crystal	symmetry	case	functional	remark	result
a-InGaZnO (In:Ga:Zn = 2:1:3)	-	O atom (bonded to 2 Ga and 1 Zn; 3.91 Å from the defect) at interstitial H (charge -1; as H on metal; nearest metals Zn at 1.6 Å, Zn at 1.7 Å, Zn at 2.8 Å, Zn at 2.8 Å and Ga at 3.0 Å)	LAK on r2SCAN geometries	such values missed their lab check; a learned potential made the glass; usually not the lowest form at this charge; the sign means little, as η is near 1	¹⁷O QCC (C_Q) -4.27 MHz
ZrSi<sub>2</sub>	Cmcm	Si-site vanadium, most favorable crystallographically distinct site	r2SCAN meta-GGA	not checked against measurements	solution energy of V relative to bulk V and bulk Si 1.04 eV
amorphous oxide of In and Ga in the atomic ratio 1:2	-	O atom (neighbours Ga at 1.85 Å (which has 4 O), Ga at 1.87 Å (4 O), Ga at 2.01 Å (5 O); 1.96 Å from the defect) at an O vacancy with one H 3.4 Å away (charge +1; as H on metal; the missing O was bonded to 1 In and 3 Ga; the metals nearest to the vacant site are Ga at 1.8 Å, Ga at 2.0 Å, Ga at 2.2 Å, In at 2.7 Å and Ga at 3.3 Å)	r2SCAN ΔSCF	not checked against measurements; a learned potential made the glass; without the cell's charged background, about 0.2 eV higher per unit of positive charge	O 1s XPS binding energy shift vs. the mean over O atoms in the defect-free film 0.70 eV
gaseous SnC2H6S in the saturated vapor over solid Sn3(Me)6S3	-	crystal of discrete molecules packed in P21/c, 8 f.u. in the primitive cell	r2SCAN+rVV10//rev-vdW-DF2	the same calculation in rev-vdW-DF2 missed its lab check on differences between like compounds; melting and decomposition are ignored	mole fraction x at the 1 Torr vapor-pressure temperature 5.8e-16